Calculated properties

Crystal, Case, Functional, Remark, VB1–VB2 splitting at K [meV], Atom-averaged electrostatic potential of the upper layer minus that of the lower layer [mV]
a parallel bilayer of MoSe2 in AbA BcB stacking, "at +4% biaxial strain, sites lettered from the bottom, anions in capitals", rev-vdW-DF2 with spin-orbit coupling, not checked against measurements, 75, -66.5
3R-stacked bilayer WSe2 (AbA BcB), "under a vertical pressure of 4 GPa, sites lettered from the bottom, anions in capitals", rev-vdW-DF2 with spin-orbit coupling, not checked against measurements, 122, -94.1